rubidium lanthanum sulfide (RbLaS₂) (space group R3̄m), in the unit cell of RbLaSe₂ | M11 | calculated smallest valence-to-conduction band gap at the same k-point: 8.350 eV
TiZr2Se3Te2S (space group Cm) | LDA (remark: doubtful: it includes the strain energy of another functional's geometry) | formation enthalpy: -1.21 eV per atom